{"compound": "monoclinic Au4MnCu", "space_group": "P2/m", "method": "HSE06", "remark": "doubtful: the cell and its end members may not have kept one structure", "excess enthalpy over a mechanical mixture of I4/mmm Au2Cu and I4/mmm Au2Mn [meV/atom]": 18.46}